{"formula": "trigonal SrFe2Se6", "sg": "P-31m, #162", "case": "under 0.5 GPa", "xc": "hybrid DFT (HSE06)", "remark": "doubtful: the cell's symmetry or starting geometry may have kept it from a lower structure", "net magnetic moment [μB per atom]": 0.5}
{"formula": "trigonal Dy2O2Se", "sg": "P-3m1, #164", "xc": "DFT-PBEsol", "net magnetic moment [μB per atom]": 2.0}
{"formula": "FeCoAl2", "sg": "I41/amd", "xc": "BEEF-vdW", "net magnetic moment [μB per atom]": 0.1}
{"formula": "tetragonal MnFe5Ni2", "sg": "P4/mmm, #123", "xc": "DFT-PBEsol", "net magnetic moment [μB per atom]": 1.9}
{"formula": "hexagonal Fe3AlGe2", "sg": "P6/mmm, #191", "case": "spins antiparallel between neighbouring (0001) planes", "xc": "PBEsol+SOC", "net magnetic moment [μB per atom]": 0.0}
{"formula": "rhombohedral Fe6B3N2", "sg": "R-3m, #166", "case": "under 6 GPa", "xc": "DFT-PBEsol", "net magnetic moment [μB per atom]": 0.4}
{"formula": "MnS", "sg": "P42/mnm", "case": "on the lattice of CdS", "xc": "hybrid DFT (HSE06)", "net magnetic moment [μB per atom]": 2.5}
{"formula": "trigonal RuAg2Cu3", "sg": "P3m1, #156", "case": "-1.2% isotropic strain within the (0001) plane", "xc": "DFT-PBEsol", "remark": "doubtful", "net magnetic moment [μB per atom]": 0.1}
{"formula": "tetragonal Hf2Pt2Co2ZnGa", "sg": "P-4m2, #115", "case": "under 6 GPa", "xc": "DFT (r2SCAN)", "remark": "doubtful: it relaxed to a cell whose proportions differ from the given one's by over 8%", "net magnetic moment [μB per atom]": 0.4}
{"formula": "triclinic Fe3As2O8", "sg": "P-1, #2", "xc": "optB88-vdW+U", "net magnetic moment [μB per atom]": 0.9}
{"formula": "orthorhombic Mn3AlB4", "sg": "Pmmm, #47", "case": "-1% isotropic strain within the (001) plane", "xc": "r²SCAN+rVV10", "net magnetic moment [μB per atom]": 0.8}
{"formula": "tetragonal Nb2MnAu9", "sg": "P4/mmm, #123", "xc": "r²SCAN+SOC", "net magnetic moment [μB per atom]": 0.4}
{"formula": "tetragonal Fe7Pt3PdNi3", "sg": "P4mm, #99", "xc": "DFT-PBEsol", "net magnetic moment [μB per atom]": 1.6}
{"formula": "trigonal FePtSe", "sg": "P-3m1, #164", "xc": "LDA (VWN)", "net magnetic moment [μB per atom]": 0.8}
{"formula": "orthorhombic MgNi2", "sg": "Pnma, #62", "case": "in the unit cell of MgPd2", "xc": "DFT-PBEsol", "net magnetic moment [μB per atom]": 0.0}
{"formula": "orthorhombic MoCuO4", "sg": "Cmmm, #65", "xc": "r²SCAN-L", "net magnetic moment [μB per atom]": 0.1}
{"formula": "cubic Ru3Ge", "sg": "Fm-3m, #225", "xc": "DFT-PBEsol", "net magnetic moment [μB per atom]": 0.4}
{"formula": "1T-vanadium(IV) selenide", "case": "under 0.5 GPa", "xc": "DFT-PBEsol", "net magnetic moment [μB per atom]": 0.2}
{"formula": "UOsGa5", "sg": "P4/mmm", "case": "+3% biaxial strain in the (100) plane", "xc": "DFT (LDA)", "net magnetic moment [μB per atom]": 0.0}
{"formula": "cubic HfMnRhCo", "sg": "F-43m, #216", "xc": "DFT-PBEsol", "net magnetic moment [μB per atom]": 1.2}
{"formula": "cubic Mn2CuCd", "sg": "F-43m, #216", "case": "in the unit cell of Mn2CuIn", "xc": "DFT (LDA)", "net magnetic moment [μB per atom]": 0.1}
{"formula": "BaPbScTiO6", "sg": "F-43m", "xc": "MS-B86bl", "net magnetic moment [μB per atom]": 0.0}
{"formula": "tetragonal Th2CrSnN2As2", "sg": "P-4m2, #115", "xc": "hybrid DFT (HSE06)", "net magnetic moment [μB per atom]": 0.5}
{"formula": "triclinic Zr2CrWTa4C8", "sg": "P-1, #2", "case": "+3% isotropic strain within the (001) plane", "xc": "DFT-PBEsol", "net magnetic moment [μB per atom]": 0.1}
{"formula": "cubic CrRu", "sg": "Pm-3m, #221", "xc": "BEEF-vdW", "net magnetic moment [μB per atom]": 1.0}
{"formula": "trigonal Cu5Co7", "sg": "P3m1, #156", "case": "in the unit cell of Rh5Co7", "xc": "TM", "net magnetic moment [μB per atom]": 1.0}
{"formula": "tetragonal Ni2CuGa", "sg": "P4/mmm, #123", "case": "in the unit cell of Ni2CuSn", "xc": "TPSS", "net magnetic moment [μB per atom]": 0.0}
{"formula": "hexagonal Gd3Cu8Ga4", "sg": "P63mc, #186", "xc": "PBE+U", "net magnetic moment [μB per atom]": 1.5}
{"formula": "Nb3Ru4Ni", "sg": "I4/mmm", "xc": "DFT-PBEsol", "net magnetic moment [μB per atom]": 0.0}
{"formula": "tetragonal LaCuV2O7Cl", "sg": "P4/mmm, #123", "case": "in the unit cell of LaCuTa2O7Cl", "xc": "hybrid DFT (HSE06)", "net magnetic moment [μB per atom]": 0.1}
{"formula": "tetragonal Li2BaCrO4", "sg": "I-42m, #121", "case": "+−+− spin arrangement", "xc": "PBEsol+U", "net magnetic moment [μB per atom]": 0.0}
{"formula": "tetragonal FeRu4In5", "sg": "P4/mmm, #123", "xc": "AM05", "net magnetic moment [μB per atom]": 0.2}